Calculated properties

ThCr2Si2-type KNi2Se2 in I4/mmm / r²SCAN / volume-specific absorption cross-section σ_abs/V of a small sphere in H₂O (400–700 nm): 20 μm²/μm³ / volume-specific absorption cross-section σ_abs/V of a small sphere in H₂O (700–1350 nm): 9.8 μm²/μm³